H2O adsorbed on Rh(111) precovered with 9.9 CO per nm², 1.01 nm² cell by RPBE//rev-vdW-DF2 (remark: the same calculation in rev-vdW-DF2 missed its lab check on clean surfaces) -> chemisorption or physisorption energy (negative if bound) 0.03 eV, ΔE_ads relative to the clean surface (positive = weaker adsorption) 0.10 eV
CoCp(CO)2 adsorbed on Ru(0001), with a quarter layer of O in hcp hollows (2×2), undissociated, 0.99 molecules/nm² by rev-vdW-DF2 (remark: not checked against measurements) -> E_slab+ads − E_slab − E_ads,free -3.00 eV
NH3 on an amorphous HfO2 film surface with [OH] = 6.7 nm⁻², undissociated, 0.84 molecules/nm² by rev-vdW-DF2//r2SCAN+rVV10 (remark: not checked against measurements; one small patch, and a learned potential made the glass) -> E_slab+ads − E_slab − E_ads,free -0.93 eV
dicobalt hexacarbonyl tert-butylacetylene adsorbed on bare anatase TiO2(101), undissociated, 0.52 molecules/nm² by rev-vdW-DF2//r2SCAN+rVV10 (remark: not checked against measurements) -> E_slab+ads − E_slab − E_ads,free -0.92 eV
acetylacetone (enol) adsorbed on bare α-MoO3(010), coverage 0.77 per nm², intact by RPBE-D3//r2SCAN+rVV10 -> E_slab+ads − E_slab − E_ads,free -0.34 eV
CH3NHCH2CH2N(CH3)CH3 adsorbed on the Si-terminated CoSi2(111) surface by rev-vdW-DF2 (remark: this method missed its lab check) -> chemisorption or physisorption energy (negative if bound) -1.77 eV, E_f [CH4(g)/NH3(g)/H2(g) reference] 3.22 eV
HCl on 4H-SiC(0001) terminated by one H atom per surface Si atom, undissociated, 1.02 molecules/nm² by HSE06-D3//r2SCAN+rVV10 (remark: not checked against measurements) -> E_slab+ads − E_slab − E_ads,free -0.17 eV
CO on OH/H-terminated Si(100)-(2×1), one of each per dimer, with the OH groups all on one side of the dimer row, undissociated, 0.85 molecules/nm² by rev-vdW-DF2//r2SCAN+rVV10 (remark: not checked against measurements; at best metastable, as a reacted form is lower in r2SCAN+rVV10) -> E_slab+ads − E_slab − E_ads,free -0.21 eV
Cu(111) with adsorbed HBr and no other surface species or termination layer, undissociated, 1.14 molecules/nm² by RPA@PBEsol//r2SCAN+rVV10 (remark: not checked against measurements; at best metastable, as a reacted form is lower in r2SCAN+rVV10) -> E_slab+ads − E_slab − E_ads,free -0.10 eV
SiH3Cl adsorbed on bare cubic TaN(100), distorted, coverage 0.65 per nm², intact by rev-vdW-DF2 (remark: the same calculation in r2SCAN+rVV10 missed its lab check; partly dissociated, with a bond stretched by over 18%; distant slab atoms move, so it may depend on the cell's size; the thin slab distorts; the surface is metastable, as it has a lower form; at best metastable, as a reacted form is lower in r2SCAN+rVV10) -> E_slab+ads − E_slab − E_ads,free -1.32 eV
N2O adsorbed on Ge(100)-(2×1), with one H on each dimer atom, coverage 0.78 per nm², intact by r2SCAN+rVV10 (remark: not checked against measurements) -> E_slab+ads − E_slab − E_ads,free -0.19 eV
SiCl4 adsorbed on GaN(0001), with H on three in four of the top Ga atoms, coverage 0.95 per nm², intact by HSE06-D3//r2SCAN+rVV10 (remark: not checked against measurements; the slab has an unscreened polarization field; at best metastable, as a reacted form is lower in r2SCAN+rVV10; a bond of the surface opens) -> E_slab+ads − E_slab − E_ads,free -0.91 eV
O-precovered Mo(110) (10.7 O per nm²) with adsorbed CO, cell cross-section 1.12 nm^2 by RPBE//rev-vdW-DF2 (remark: the same calculation in rev-vdW-DF2 missed its lab check on clean surfaces; the layer has a lower arrangement that the search missed) -> chemisorption or physisorption energy (negative if bound) -1.26 eV, ΔE_ads relative to the clean surface (positive = weaker adsorption) 0.19 eV
OH on fluorinated m-ZrO2(-111), surface F density 18.0 × 10¹⁴ cm⁻², undissociated, 0.75 molecules/nm² by r2SCAN+rVV10 (remark: not checked against measurements; the surface is metastable, as it has a lower form) -> E_slab+ads − E_slab − E_ads,free -0.83 eV
Al(CH3CH(CH2)CH3)F2 adsorbed on Al/Rh-terminated RhAl(110) by rev-vdW-DF2 (remark: this method missed its lab check) -> chemisorption or physisorption energy (negative if bound) -2.01 eV, ΔE_form (ref. Al(s), CH4(g), HF(g), H2(g)) -2.13 eV
Cr(acac)3 adsorbed on hydroxylated α-Al2O3(0001), with 15.3 bridging OH per nm², undissociated, 0.73 molecules/nm² by ωB97M-V//r2SCAN+rVV10 (remark: not checked against measurements) -> E_slab+ads − E_slab − E_ads,free -1.13 eV
hydroxylated bixbyite Y2O3(111) (3.1 bridging OH per nm²) with adsorbed SiH4, undissociated, 0.52 molecules/nm² by RPA+rSE@PBEsol//r2SCAN+rVV10 (remark: not checked against measurements) -> E_slab+ads − E_slab − E_ads,free -0.76 eV
atomic H adsorbed on fluorinated rutile GeO2(110), with 5.6 terminal F and 5.6 bridging F per nm², coverage of 0.93 nm⁻² by rev-vdW-DF2//r2SCAN+rVV10 (remark: not checked against measurements; a self-trapped state could be lower; the gap nearly closes, so it's sensitive to the cell and method; depends on the slab's thickness) -> E_slab+ads − E_slab − E_ads,free -2.57 eV, adsorption energy per half H2 molecule consumed, free H2 as reference -0.14 eV
C2H4 adsorbed on hydroxylated wurtzite ZnO(10-10), with 3.0 terminal OH, 3.0 bridging OH and 3.0 H2O per nm², coverage 0.75 per nm², intact by RPBE-D3//r2SCAN+rVV10 (remark: not checked against measurements) -> E_slab+ads − E_slab − E_ads,free -0.35 eV
1,2,4-triazole adsorbed on β-Si3N4(0001) with 6.0 F and 6.0 NH per nm², undissociated, 0.67 molecules/nm² by HSE06-D3//r2SCAN+rVV10 (remark: not checked against measurements) -> E_slab+ads − E_slab − E_ads,free -0.56 eV
(benzene)(1,3-cyclohexadiene)ruthenium adsorbed on bare RuO2(110), undissociated, 0.85 molecules/nm² by r2SCAN+rVV10 (remark: this method missed its lab check; partly dissociated, with a bond stretched by over 18%; the slab's magnetism is unchecked; the slab's magnetism is probably much exaggerated; at best metastable, as a reacted form is lower in r2SCAN+rVV10) -> E_slab+ads − E_slab − E_ads,free -1.81 eV
SiH3 on clean NiAl(110), undissociated, 1.08 molecules/nm² by RPBE (remark: the same calculation in r2SCAN+rVV10 missed its lab check) -> E_slab+ads − E_slab − E_ads,free -2.07 eV
MoO2Cl2_ad on the Si termination of tetragonal MoSi2(112) already bearing O adatoms at an areal density of 7.3 nm⁻², cell cross-section 1.24 nm^2 by rev-vdW-DF2 (remark: this method missed its lab check on clean surfaces; the surface itself rearranges; an adsorbed state may be short-lived; it may split as it lands; the layer has a lower arrangement that the search missed; may include a further rebuilding of the surface) -> chemisorption or physisorption energy (negative if bound) -3.31 eV
SiMe3(NMe2) adsorbed on TiN(111), with a full layer of O in the places of the next N, undissociated, 1.08 molecules/nm² by vdW-DF2 (remark: not checked against measurements; an idealized termination; a bond of the surface opens) -> E_slab+ads − E_slab − E_ads,free -1.68 eV